First-principles data

At the HSE06 level, a neutral Ac-on-Sc antisite in AcScO3 (space group Imma) (30-atom cell, from the pure elements) shows a formation energy of 4.62 eV.
At the r²SCAN+rVV10 level, S-site Br (BrS) in Ni5GeS2 (space group No. 139) (1 in 8) shows a near-EF spin polarization of -1.92 % and a largest atomic spin magnetic moment of 0.408 μ_B.
According to HSE06, ZrTiN (space group No. 12) has a calculated energy band gap of 0.00 eV.
At the r²SCAN+rVV10 level, vanadium-site Nb (Nb_V) (next to 8 Ni and 4 V) in V3Ni5 (space group No. 55) (1 in 12) shows a D(E) averaged from about 0.4 eV below to about 0.4 eV above EF of 0.965 states/eV per atom.
According to rev-vdW-DF2, a free-standing 2D crystal of tolbachite (CuCl2) (1 layer) has a magnetic moment per atom of 0.32 Bohr magnetons per atom.
At the r²SCAN level, As-site Ge (GeAs) (3-fold site) in Ba2SrIn2As4 (space group No. 2) (1 in 16) shows a lattice constant a of 4.396 Å, a lattice constant b of 7.861 Å, a unit cell dimension c of 8.654 Å, a mean distance between the dopant and its 3 nearest neighbours of 2.723 Å and a relative variation of the volume per atom of -0.412 %.
At the PBEsol level, the (110) surface of Zr2ZnIn (space group Pmmm) (7.4 Å film) shows a D(E) averaged from about 0.2 eV below to about 0.2 eV above EF of 1.243 states/eV per atom.
According to PET-MAD-S 1.6 (machine-learned potential), Ta4W5Mo (space group No. 123) has an elastic stiffness coefficient c44 of 74.23 GPa, an isotropic Poisson ratio (VRH) of 0.337, a longitudinal sound velocity vl (polycrystalline) of 4.054 km s⁻¹, a transverse sound velocity vt of the polycrystalline aggregate of 2.011 km s⁻¹ and a ΘD (elastic) of 263.3 K.
According to PBEsol, Ag2ZnSiSe2Te2 (space group Fmm2) has a mean atomic volume of 26.3 A^3/atom.
At the r²SCAN+rVV10 level, a (100)-oriented MnFe2Ni3 surface (space group No. 12) (11.1 Å film) shows a magnetic moment per atom of 2.02 Bohr magnetons per atom.
At the HSEsol level, Co3PtNi3 (space group No. 176) shows a magnetic moment per atom of 1.26 Bohr magnetons per atom.
At the PBEsol level, N-site P (PN) in Ba8AuN2 (space group No. 2) (1 in 6) (remark: doubtful: the cells may differ in a second way, such as a distortion that only some of them made, so their differences needn't come from the stated change) shows a ΔE_sub of -0.39 eV.
According to optPBE-vdW, Ir2Cu2SO5 (space group No. 8) (remark: doubtful: it includes the strain energy of another functional's geometry) has an enthalpy of mixing ΔH_mix from the C2/m end members IrCuO3 and IrCuS3 of 47.66 meV/atom.
According to PBEsol, a thin film exposing the (110) face of CrZn4 (about 13 Å thick ({210} on the underlying cubic axes)) has a magnetic moment per atom of 0.67 Bohr magnetons per atom.
According to r²SCAN, Co2Ni3Cu2 (space group No. 107) has a lattice constant a of 2.466 Å and a unit cell dimension c of 24.93 Å.
According to r²SCAN, Ti2Te (space group No. 139) has a lattice constant a of 3.534 Å and a unit cell dimension c of 8.763 Å.
At the r²SCAN level, P-site Sn (SnP) in Ag5PO4Se (space group No. 129) (1 in 4) shows a calculated maximum gap around the Fermi energy of 0.490 eV and a calculated highest occupied to lowest unoccupied eigenvalue gap of 0.000 eV.
At the r²SCAN level, Ag-site Y (YAg) in orthorhombic AgAlO2 (1 in 8) shows a lattice constant a of 5.410 Å, a lattice constant b of 7.164 Å, a unit cell dimension c of 5.319 Å, a mean distance between the dopant and its 4 nearest neighbours of 2.289 Å and a relative variation of the volume per atom of 1.110 %.
According to SOGGA, the neutral Cs vacancy (VCs) in Cs2UBr6 (space group No. 225) (36-atom cell) has a net μ_spin per cell of 6.998 μ_B and a largest atomic spin magnetic moment of 1.858 μ_B.
At the HSE06 level, Ge-site Al (AlGe) (4-fold site) in La2Zn4SnGe3 (space group No. 21) (1 in 9) (remark: doubtful: it includes the strain energy of another functional's geometry) shows a ΔE_sub of -0.38 eV.
According to r²SCAN, Cs8Ag3AuBi4 (space group No. 12) (remark: doubtful) has a hole effective mass (harmonic mean over directions) of 1.701 m_e.
At the BEEF-vdW level, CdSn5S6 (space group No. 12) shows a me* of 0.21 m_e.
At the HSE06 level, In on a lattice site (InAl) (site 1 of 4) in Al (space group No. 157) (1 in 54) (remark: doubtful) shows a D(E) averaged from about 0.4 eV below to about 0.4 eV above EF of 0.404 states/eV per atom.
According to PBEsol0, the neutral Ra vacancy (VRa) in RaB2SnO6 (space group No. 148) (40-atom cell) has a calculated maximum gap around the Fermi energy of 4.848 eV, a net μ_spin per cell of 2 μ_B and a largest atomic spin magnetic moment of 0.150 μ_B.
At the r²SCAN+D3(BJ)-ATM level, Ti substituting for I (site 2 of 2) in a sheet of LiInI4O12 (1 in 8) shows a net μ_spin per cell of 1 μ_B and a largest atomic spin magnetic moment of 0.780 μ_B.
According to DD-r²SCANH, Ruddlesden–Popper Sr3Ti2O7 (space group No. 139) has a calculated maximum gap around the Fermi energy of 4.063 eV and a calculated highest occupied to lowest unoccupied eigenvalue gap of 4.063 eV. In the lab, it shows a band gap of 3.2 eV (layered perovskite).
At the PET-MAD-S 1.6 (machine-learned potential) level, Ti4CuBi2 (space group No. 140) shows an elastic stiffness coefficient c44 of 38.35 GPa, an isotropic Poisson ratio (VRH) of 0.305, a longitudinal sound velocity vl (polycrystalline) of 4.130 km s⁻¹, a transverse sound velocity vt of the polycrystalline aggregate of 2.185 km s⁻¹ and a ΘD (elastic) of 269.9 K.
According to r²SCAN, a (10-10)-oriented La2Zn6Ge3 surface (space group No. 189) (19.7 Å film) has a surface energy γ of 1.12 J m⁻².
According to PBEsol, Zr3Ti3GaSb2 (space group No. 189) has a D(E) averaged from about 0.4 eV below to about 0.4 eV above EF of 0.599 states/eV per atom, a GH of 67.45 GPa, a Young's modulus E in the Hill approximation of 172.0 GPa, an elastic stiffness coefficient c11 of 218.0 GPa, an elastic stiffness coefficient c12 of 82.61 GPa and an elastic stiffness coefficient c13 of 95.57 GPa.
According to r²SCAN, Ca-site Ba (BaCa) in CaB2H8 (space group No. 84) (1 in 4) has a ΔE_sub of -0.36 eV.
According to r²SCAN, the (110) surface of FeRh5Ga4 (space group P4/mmm) (6.3 Å film) has a magnetic moment per atom of 0.44 Bohr magnetons per atom.
According to HSE06, stannite Ag2ZnSnS4 has a mean atomic volume of 23.2 A^3/atom.